Calculated properties

* Ta12MoO33 (C2), (10-1) surface, ending in O over half a plane of Ta, half a plane of O, O (out of 3 O), half a plane of Ta, 2 O (out of 3 O), half a plane of O, half a plane of Ta and O: r²SCAN energy of occupied surface states above the valence band maximum 0.46 eV, mean in-plane tensile surface stress 2.8 N/m
* Zn0.75Mn0.25S (F-43m), random alloy: r²SCAN average sphere-integrated spin moment magnitude per Mn atom 4.15 μB
* Ba4In2Te2S5 (P4/mbm, #127), neutral vacancy on the Ba sublattice (VBa), site 4g at 0.16 0.66 0, Ba-rich: r2SCAN+rVV10 formation energy 6.8 eV
* Na2TiCl4 (Pbam, #55), (010) facet, terminated by Cl over Na, from the bulk band edges: HSE06 IP 4.5 eV